Simulation summary

| compound | system | theory | remark | result |
|---|---|---|---|---|
| indium zinc oxide (amorphous, 1 In per 1 Zn) | In atom (bonded to 6 O; 3.97 Å from the defect) at an O vacancy holding two H (charge 0; as two H on metals; the missing O was bonded to 3 In; nearest metals In at 1.9 Å, In at 2.3 Å, In at 2.4 Å, Zn at 3.2 Å and Zn at 3.3 Å) | LAK on r2SCAN geometries | such values missed their lab check, which had only other elements; a learned potential made the glass; includes a lasting rearrangement of the glass | quadrupole coupling C_Q of ¹¹⁵In 108 MHz |
| amorphous InGaZnO_x (In/Ga/Zn molar ratio 3/2/1) | In atom (bonded to 5 O; to 6 O without the defect; 2.88 Å from the defect) at an O vacancy holding one H (charge -1; as H on metal; the missing O was bonded to 2 In and 2 Ga; nearest metals Ga at 1.7 Å, Ga at 1.9 Å, In at 2.9 Å, In at 3.4 Å and In at 3.4 Å) | LAK on r2SCAN geometries | such values missed their lab check, which had only other elements; a learned potential made the glass; it may ionize in a larger cell; metals trap two of the electrons, and in HSE06 such forms are almost never as stable as charge +1; includes a lasting rearrangement of the glass | quadrupole coupling C_Q of ¹¹⁵In -227 MHz |
| indium zinc oxide (amorphous, 2 In per 1 Zn) | In atom (bonded to 6 O at 2.08 to 2.32 Å), undefected host, quenched structure no. 5 | r2SCAN with semicore states | such values missed their lab check, which had only other elements; a learned potential made the glass | quadrupole coupling C_Q of ¹¹⁵In -202 MHz |
| amorphous InGaZnO_x (In/Ga/Zn molar ratio 2/1/1) | In atom (with a share of the trapped electrons; neighbours O at 2.10, 2.13, 2.25 and 2.35 Å; nearest metal Ga at 2.65 Å; 1.73 Å from the defect) at an O vacancy with one H 2.6 Å away (charge -1; as H on metal; the missing O was bonded to 1 In, 1 Ga and 2 Zn; the metals nearest to the vacant site are Ga at 1.6 Å, In at 1.7 Å, Zn at 2.2 Å, Zn at 2.3 Å and Zn at 3.6 Å) | HSE06 on r2SCAN geometries | such values missed their lab check, which had only other elements; a learned potential made the glass; metals trap two of the electrons, and in HSE06 such forms are almost never as stable as charge +1; the sign means little, as η is near 1 | quadrupole coupling C_Q of ¹¹⁵In -262 MHz; field-gradient asymmetry η 0.93 |
| amorphous In2O3 | In atom (bonded to 6 O at 2.06 to 2.44 Å) (the lower in coupling of 2 such), defect-free, quenched sample 6 | LAK on r2SCAN geometries | such values missed their lab check, which had only other elements; a learned potential made the glass | quadrupole coupling C_Q of ¹¹⁵In -215 MHz |
| indium gallium oxide (amorphous, 1 In per 1 Ga) | In atom (bonded to 5 O; 3.29 Å from the defect) at an O vacancy holding two H (charge +2; as one H on metal and a hydroxyl; the missing O was bonded to 3 Ga; nearest metals Ga at 1.9 Å, Ga at 2.0 Å, Ga at 2.4 Å, In at 3.3 Å and Ga at 3.3 Å) | LAK on r2SCAN geometries | such values missed their lab check, which had only other elements; a learned potential made the glass | quadrupole coupling C_Q of ¹¹⁵In 214 MHz |
| amorphous InGaZnO_x (In/Ga/Zn molar ratio 10/1/1) | In atom (bonded to 6 O; to 5 O without the defect; 2.84 Å from the defect) at an O vacancy holding two H (charge +2; as one H on metal and a hydroxyl; the missing O was bonded to 2 In and 1 Ga; nearest metals Ga at 1.8 Å, In at 2.0 Å, In at 2.3 Å, In at 3.2 Å and In at 3.5 Å) | LAK on r2SCAN geometries | such values missed their lab check, which had only other elements; a learned potential made the glass | quadrupole coupling C_Q of ¹¹⁵In -197 MHz |
| indium zinc oxide (amorphous, 1 In per 2 Zn) | In atom (bonded to 6 O; 2.70 Å from the defect) at interstitial H (charge -1; as a hydroxyl; nearest metals Zn at 2.5 Å, Zn at 2.5 Å, In at 2.7 Å, In at 2.9 Å and Zn at 3.0 Å) | r²SCAN | such values missed their lab check, which had only other elements; a learned potential made the glass; it may ionize in a larger cell; metals trap two of the electrons, and in HSE06 such forms are almost never as stable as charge +1; includes a lasting rearrangement of the glass | quadrupole coupling C_Q of ¹¹⁵In 286 MHz; field-gradient asymmetry η 0.75 |
| indium zinc oxide (amorphous, 5 In per 1 Zn) | In atom (bonded to 6 O; 2.81 Å from the defect) at interstitial H (charge +1; as a hydroxyl; nearest metals In at 2.4 Å, In at 2.6 Å, Zn at 2.8 Å, In at 2.8 Å and In at 2.8 Å) | r²SCAN | such values missed their lab check, which had only other elements; a learned potential made the glass | quadrupole coupling C_Q of ¹¹⁵In 167 MHz; field-gradient asymmetry η 0.51 |
| indium gallium oxide (amorphous, 1 In per 2 Ga) | In atom (bonded to 5 O; 3.06 Å from the defect) at interstitial H (charge -1; as H on metal; nearest metals Ga at 1.6 Å, Ga at 2.0 Å, Ga at 2.9 Å, Ga at 3.0 Å and In at 3.1 Å) | HSE06 on r2SCAN geometries | such values missed their lab check, which had only other elements; a learned potential made the glass; usually not the lowest form at this charge | quadrupole coupling C_Q of ¹¹⁵In -156 MHz |
| amorphous InGaZnO_x (In/Ga/Zn molar ratio 1/2/1) | In atom (bonded to 6 O at 2.03 to 2.46 Å), undefected host, quenched structure no. 7 | LAK on r2SCAN geometries | such values missed their lab check, which had only other elements; a learned potential made the glass | quadrupole coupling C_Q of ¹¹⁵In -245 MHz |
| amorphous InGaZnO_x (In/Ga/Zn molar ratio 1/3/2) | In atom (bonded to 4 O; 3.70 Å from the defect) at an O vacancy holding one H (charge -1; as H on metal; the missing O was bonded to 2 Ga and 1 Zn; nearest metals Ga at 1.5 Å, Ga at 1.7 Å, Zn at 2.3 Å, Ga at 3.2 Å and Ga at 3.3 Å) | HSE06 on r2SCAN geometries | such values missed their lab check, which had only other elements; a learned potential made the glass; metals trap two of the electrons, and in HSE06 such forms are almost never as stable as charge +1 | quadrupole coupling C_Q of ¹¹⁵In -171 MHz |
| amorphous InGaZnO_x (In/Ga/Zn molar ratio 2/1/3) | In atom (bonded to 6 O; 2.80 Å from the defect) at an O vacancy holding two H (charge 0; as two H on metals; the missing O was bonded to 3 In and 1 Zn; nearest metals In at 2.0 Å, Zn at 2.3 Å, In at 2.5 Å, In at 2.5 Å and Zn at 2.6 Å) | LAK on r2SCAN geometries | such values missed their lab check, which had only other elements; a learned potential made the glass | quadrupole coupling C_Q of ¹¹⁵In -210 MHz |
| amorphous InGaZnO_x (In/Ga/Zn molar ratio 4/1/1) | In atom (bonded to 5 O; 3.74 Å from the defect) at interstitial H (charge -1; as H on metal; nearest metals Zn at 1.7 Å, In at 1.8 Å, Ga at 2.8 Å, In at 3.3 Å and In at 3.4 Å) | HSE06 on r2SCAN geometries | such values missed their lab check, which had only other elements; a learned potential made the glass; usually not the lowest form at this charge | quadrupole coupling C_Q of ¹¹⁵In 128 MHz |
| amorphous In-Zn oxide (In:Zn = 1:5) | In atom (bonded to 6 O; 2.74 Å from the defect) at interstitial H (charge +1; as a hydroxyl; nearest metals Zn at 2.3 Å, Zn at 2.4 Å, In at 2.5 Å, In at 2.7 Å and Zn at 2.9 Å) | HSE06 on r2SCAN geometries | such values missed their lab check, which had only other elements; a learned potential made the glass | quadrupole coupling C_Q of ¹¹⁵In -251 MHz |
| amorphous InGaZnO_x (In/Ga/Zn molar ratio 2/2/1) | In atom (bonded to 6 O; 3.90 Å from the defect) at interstitial H (charge +1; as a hydroxyl; nearest metals In at 2.7 Å, Zn at 2.9 Å, In at 3.0 Å, Zn at 3.0 Å and In at 3.0 Å) | r²SCAN | such values missed their lab check, which had only other elements; a learned potential made the glass; includes a lasting rearrangement of the glass; the sign means little, as η is near 1 | quadrupole coupling C_Q of ¹¹⁵In 213 MHz; field-gradient asymmetry η 0.91 |
| indium gallium oxide (amorphous, 1 In per 5 Ga) | In atom (bonded to 4 O at 2.01 to 2.14 Å), undefected host, quenched structure no. 7 | r2SCAN with semicore states | such values missed their lab check, which had only other elements; a learned potential made the glass | quadrupole coupling C_Q of ¹¹⁵In -360 MHz |
| amorphous InGaZnO_x (In/Ga/Zn molar ratio 1/3/6) | In atom (bonded to 5 O; 3.64 Å from the defect) at an O vacancy holding one H (charge +1; as H on metal; the missing O was bonded to 1 Ga and 3 Zn; nearest metals Zn at 1.8 Å, Zn at 1.8 Å, Zn at 2.7 Å, Zn at 2.9 Å and Ga at 2.9 Å) | LAK on r2SCAN geometries | such values missed their lab check, which had only other elements; a learned potential made the glass; includes a lasting rearrangement of the glass | quadrupole coupling C_Q of ¹¹⁵In 218 MHz |
| amorphous In-Ga-Zn oxide (In:Ga:Zn = 1:4:1) | In atom (bonded to 5 O; to 6 O without the defect; 2.72 Å from the defect) at an O vacancy holding one H (charge +1; as H on metal; the missing O was bonded to 1 In, 1 Ga and 1 Zn; nearest metals Ga at 2.1 Å, Zn at 2.1 Å, In at 2.7 Å, Ga at 2.7 Å and Zn at 3.1 Å) | HSE06 on r2SCAN geometries | such values missed their lab check, which had only other elements; a learned potential made the glass | quadrupole coupling C_Q of ¹¹⁵In 221 MHz |
| indium gallium oxide (amorphous, 3 In per 1 Ga) | In atom (bonded to 6 O; 3.66 Å from the defect) at interstitial H (charge +1; as a hydroxyl; nearest metals Ga at 2.5 Å, In at 2.6 Å, In at 2.9 Å, In at 3.0 Å and In at 3.1 Å) | LAK on r2SCAN geometries | such values missed their lab check, which had only other elements; a learned potential made the glass; the sign means little, as η is near 1 | quadrupole coupling C_Q of ¹¹⁵In -332 MHz |
| amorphous In-Ga-Zn oxide (In:Ga:Zn = 3:1:1) | In atom (bonded to 5 O; 2.97 Å from the defect) at an O vacancy with one H 3.9 Å away (charge +1; as H on metal; the missing O was bonded to 1 In and 3 Zn; the metals nearest to the vacant site are Zn at 2.0 Å, Zn at 2.1 Å, Zn at 2.4 Å, In at 2.5 Å and In at 3.0 Å) | LAK on r2SCAN geometries | such values missed their lab check, which had only other elements; a learned potential made the glass | quadrupole coupling C_Q of ¹¹⁵In -169 MHz |
| indium gallium oxide (amorphous, 2 In per 1 Ga) | In atom (with a share of the trapped electrons; neighbours O at 2.16, 2.21, 2.39 and 2.52 Å; nearest metal In at 3.09 Å; 2.83 Å from the defect) at interstitial H (charge -1; as a hydroxyl; nearest metals In at 2.5 Å, Ga at 2.7 Å, In at 2.8 Å, In at 2.8 Å and Ga at 2.9 Å) | HSE06 on r2SCAN geometries | such values missed their lab check, which had only other elements; a learned potential made the glass; it may ionize in a larger cell; metals trap two of the electrons, and in HSE06 such forms are almost never as stable as charge +1; includes a lasting rearrangement of the glass | quadrupole coupling C_Q of ¹¹⁵In -331 MHz; field-gradient asymmetry η 0.44 |
| glassy InGaZnO4 | In atom (bonded to 5 O and 1 H; to 6 O without the defect; 2.25 Å from the defect) at an O vacancy with one H 3.4 Å away (charge -1; as H on metal; the missing O was bonded to 3 In and 1 Ga; the metals nearest to the vacant site are Ga at 1.5 Å, Zn at 1.9 Å, Ga at 2.2 Å, Zn at 3.2 Å and Ga at 3.3 Å) | HSE06 on r2SCAN geometries | such values missed their lab check, which had only other elements; a learned potential made the glass; metals trap two of the electrons, and in HSE06 such forms are almost never as stable as charge +1 | quadrupole coupling C_Q of ¹¹⁵In 90 MHz |
| indium zinc oxide (amorphous, 1 In per 3 Zn) | In atom (bonded to 6 O at 2.10 to 2.36 Å), undefected host, quenched structure no. 7 | LAK on r2SCAN geometries | such values missed their lab check, which had only other elements; a learned potential made the glass | quadrupole coupling C_Q of ¹¹⁵In -177 MHz |
| amorphous InGaZnO_x (In/Ga/Zn molar ratio 5/1/3) | In atom (bonded to 5 O; to 6 O without the defect; 2.52 Å from the defect) at an O vacancy (charge +2; the missing O was bonded to 2 In and 2 Zn; nearest metals In at 2.1 Å, Zn at 2.4 Å, In at 2.5 Å, Zn at 2.7 Å and Zn at 2.9 Å) | r²SCAN | such values missed their lab check, which had only other elements; a learned potential made the glass; includes a lasting rearrangement of the glass | quadrupole coupling C_Q of ¹¹⁵In 206 MHz; field-gradient asymmetry η 0.54 |
| amorphous InGaZnO_x (In/Ga/Zn molar ratio 3/1/2) | In atom (bonded to 5 O; 3.41 Å from the defect) at an O vacancy (charge +2; the missing O was bonded to 1 In, 1 Ga and 1 Zn; nearest metals Zn at 1.8 Å, Ga at 2.0 Å, In at 2.6 Å, In at 3.3 Å and In at 3.4 Å) | LAK on r2SCAN geometries | such values missed their lab check, which had only other elements; a learned potential made the glass; the structure isn't a minimum in HSE06 | quadrupole coupling C_Q of ¹¹⁵In -161 MHz |